splitting of SiF₃–CH₃ (a cluster mimicking low-k organosilica) at the Si–C bond by F⁻ in water, microsolvated with 1 extra H2O, 1 mol·L⁻¹ etchant, associative (via adduct) / LC-ωPBE-D3(BJ)/SMD//B3LYP-D4 (remark: this method missed its lab check; with so few waters the separated reactants lie too high, so the etchant seems too reactive) / relative free energy of TS2 at 25 °C (Si-O bond formation, separated reactants taken as zero) -2.3 kJ mol⁻¹
oxidation of the germanium model compound Ge(OH)F₂–GeH₃ at its Ge–Ge bond with AcOOH in water, with 3 extra water molecules treated explicitly, 1 mol L⁻¹ etchant, oxidation via a multistep mechanism / PBE0-D3(BJ)/SMD//B3LYP-D4 (remark: this method missed its lab check; in ωB97M-V/SMD it lies below a neighboring minimum, so is no barrier from that side) / Gibbs energy ΔG of transition state 2 (transfer of hydrogen) relative to the infinitely separated reactants at 25 °C 42.9 kJ mol⁻¹
Sn-O bond-breaking step in wet etching of a tin-oxo resist by aqueous H₃PO₄ (cluster model Sn(CH₃)(OH)₂-OSn(OH)₂CH₃), 1 M etchant, 3 more waters treated explicitly, bond from the metal to the incoming group forms first / PBE0-D3(BJ)/SMD//B3LYP-D4 (remark: this method missed its lab check; no saddle was found, so a constrained structure stands in for it; includes the metal's uptake of water; the metal may hold too few waters; forms with a further bridge, which can be much lower, were left out) / ΔG‡(TS2) with respect to the separated reactants for Sn–O bond scission at 25 °C -25.9 kJ mol⁻¹
aqueous oxidation of the Si-C bond in Si(OH)F₂-CH₂SiH₃, a cluster model of SiC or SiCO, by H₂O₂, with 3 extra water molecules treated explicitly, 1 mol L⁻¹ etchant, oxidation via a multistep mechanism / ωB97M-V/C-PCM//B3LYP-D4 (remark: this method missed its lab check; probably too high, as this functional overestimates saddles with a long O-O bond) / ΔG of TS2 relative to the separated reactants (C–O formation, Si–C and O–O cleavage, H transfer, 25 °C) 134.2 kJ mol⁻¹
wet-etch step in which HF in water breaks the SiH₂-Si bond on a Si(100)-like edge of the H-capped Si10 cage, 3 added explicit waters, c(etchant) = 1 mol/L, along the associative path / ωB97M-V/SMD//B3LYP-D4 (remark: this method missed its lab check; no saddle was found, so a constrained structure stands in for it) / free energy of the second transition state (Si–Si bond breaking) with respect to the isolated reactants at 25 °C 94.0 kJ mol⁻¹
Si-N bond scission by aqueous H₃PO₄ in Si(NH₂)₂(OH)-NHSiH₃ (a model cluster for Si3N4), 3 added explicit waters, c(etchant) = 1 mol/L, along the associative path / ωB97M-V/SMD//B3LYP-D4 (remark: this method missed its lab check) / relative Gibbs energy of TS2 (2 H transfers, 25 °C, separated reactants = 0) -25.6 kJ mol⁻¹ / G(INT2, adduct) − G(separated reactants) at 25 °C -57.1 kJ mol⁻¹ / free-energy change at 25 °C on going from the isolated reactants to the third transition state (formation of the Si-O bond) -18.1 kJ mol⁻¹
wet-etch scission of the Si-Si bond of the Si-rich SiN_x model cluster SiH₂(NH₂)-SiH₃ by HF, 3 added explicit waters, c(etchant) = 1 mol/L, along the associative path / LC-ωPBE-D3(BJ)/SMD//B3LYP-D4 (remark: this method missed its lab check; in ωB97M-V/SMD it lies below a neighboring minimum, so is no barrier from that side; a structure keeps a stray imaginary mode) / relative free energy of TS2 at 25 °C (Si-O bond formation, separated reactants taken as zero) 6.7 kJ mol⁻¹
water-induced Si–O bond scission in aqueous Si(OSiH₃)(OH)₂-OH (a molecular model of SiO₂), neat H₂O, associative path, 3 added explicit H₂O / DLPNO-CCSD(T)/CBS//B3LYP-D4 plus ωB97M-V/SMD solvation (remark: this method missed its lab check; in ωB97M-V/SMD it lies below a neighboring minimum, so is no barrier from that side) / relative Gibbs energy of TS2 (2 H transfers, 25 °C, separated reactants = 0) 93.9 kJ mol⁻¹ / ΔG(separated reactants → TS3) at 25 °C with 2 H transfers in TS3 94.7 kJ mol⁻¹
Si–O bond cleavage in Si(OSiH₃)(OH)₂-OSiH₃ (a cluster model of SiO₂) by H₃PO₄ in aqueous solution, 4 added explicit waters, c(etchant) = 1 mol/L, along the associative path / LC-ωPBE-D3(BJ)/SMD//B3LYP-D4 (remark: this method missed its lab check; in ωB97M-V/SMD it lies below a neighboring minimum, so is no barrier from that side) / Gibbs energy ΔG of transition state 2 (transfer of hydrogen) relative to the infinitely separated reactants at 25 °C 62.8 kJ mol⁻¹ / G_rel of the 3rd TS (Si-O bond-breaking step, T = 25 °C, zero at isolated reactants) 66.4 kJ mol⁻¹
aqueous SiH₂(OH)-H + F⁻ reaction (Si–H scission), 3 added explicit waters, c(etchant) = 1 mol/L, along the associative path / PBE0-D3(BJ)/SMD//B3LYP-D4 (remark: this method missed its lab check; no saddle was found, so a constrained structure stands in for it; in ωB97M-V/SMD it lies below a neighboring minimum, so is no barrier from that side) / ΔG‡(TS2) with respect to the separated reactants for Si–H bond scission at 25 °C 75.6 kJ mol⁻¹
breaking of the Ti-O bond by aqueous F⁻ in titanium silicate modeled as the cluster TiF₃-OSi(OH)₃, 1 M etchant, 3 more waters treated explicitly, bond from the metal to the incoming group forms first / PBE0-D3(BJ)/SMD//B3LYP-D4 (remark: this method missed its lab check; the vibrations don't confirm a saddle; includes the metal's uptake of water; the metal may hold too few waters; forms with a further bridge, which can be much lower, were left out) / ΔG‡(TS2) with respect to the separated reactants for Ti–O bond scission at 25 °C -35.5 kJ mol⁻¹
the aqueous oxidation of the Ge-Si bond of GeH(OH)2-SiH3 (a cluster model of SiGe) by H2O2 with HCl, 3 further explicit waters, etchant at 1 mol/L, its parts already together, multistep oxidation / PBE0-D3(BJ)/SMD//B3LYP-D4 (remark: this method missed its lab check; no saddle was found, so a constrained structure stands in for it) / ΔG‡(TS2) with respect to the separated reactants for Ge–Si bond scission at 25 °C 68.3 kJ mol⁻¹